Cs2TlH2 (P4/nmm, no. 129) by r²SCAN → density 4.88 g/cm³, energy above competing phases 78 meV/atom, cohesive energy 1.77 eV/atom, states at Fermi level 0.35 per eV per atom
ScNiSn (F-43m, no. 216) by r²SCAN → resistivity at 300 K 38.2 μΩ cm
Ca2Mg2Pd (I4/mmm) by r²SCAN → width of the hyperbolic range of photon energy 0.00 eV, chroma C* 0.00, lightness L* 88, redness a* 0.00, yellowness b* 0.00, least plasma energy over polarisations 5.29 eV
BaAl2Te4 (I422, no. 97) by HSE06 → calculated least direct gap 2.46 eV, calculated band gap with spin-orbit coupling 2.00 eV